Mg2PdIn in P4/mmm by LDA => electronic DOS in a window of about ±0.4 eV centered on the Fermi energy 0.322 states/eV per atom
A15 V₃Sn, Mo at the vanadium position, 8.33% Mo by AM05 => electronic DOS in a window of about ±0.4 eV centered on the Fermi energy 1.277 states/eV per atom
Ba₂NiSbO₆ in Fm3̄m by GGA-PBEsol => electronic DOS in a window of about ±0.4 eV centered on the Fermi energy 0.413 states/eV per atom, GH 91.25 GPa, isotropic Young's modulus in the Voigt–Reuss–Hill (VRH) scheme 228.1 GPa, elastic stiffness coefficient c11 257.9 GPa, elastic stiffness coefficient c12 98.85 GPa, elastic stiffness coefficient c44 100.0 GPa
NiCuAl4 in P-3m1, neutral Al vacancy (12-fold site), 24-atom cell by GGA-PBEsol => electronic DOS in a window of about ±0.4 eV centered on the Fermi energy 0.399 states/eV per atom
ZrTaNbMoS₈ in Pmm2 by r²SCAN+rVV10 => electronic DOS in a window of about ±0.4 eV centered on the Fermi energy 0.366 states/eV per atom, spin polarization near EF 20.34 %, highest spin moment of any atom 0.439 μ_B
ScTi₂Ru₃ in P4/mmm, neutral Ti on the Ru site (next to 6 Ru, 4 Sc and 4 Ti), 54-atom cell by HSE06 => electronic DOS in a window of about ±0.4 eV centered on the Fermi energy 0.300 states/eV per atom
MoSiC2 in P-4m2, neutral C vacancy, 32-atom cell by GGA-PBEsol => electronic DOS in a window of about ±0.4 eV centered on the Fermi energy 0.596 states/eV per atom
eta2-AlCu, Hg at the Al position (next to 3 Al and 8 Cu), 5% Hg by GGA-PBEsol => electronic DOS in a window of about ±0.4 eV centered on the Fermi energy 0.221 states/eV per atom